DFT results

PBE0-1/3 predicts that Br6CsIrKRb (No. 216) has a calculated VBM–CBM gap of 4.57 eV.
PBEsol gives LaSbO4 (I41/a) a calculated VBM–CBM gap of 2.67 eV.
r2SCAN+D3(BJ) gives CGe4SiSn2 (No. 42) ([001] axis strained uniaxially by +2.4%) a calculated VBM–CBM gap of 0.00 eV.
HSE06 predicts that CuHf3Ir2 (No. 123) has a calculated VBM–CBM gap of 0.00 eV.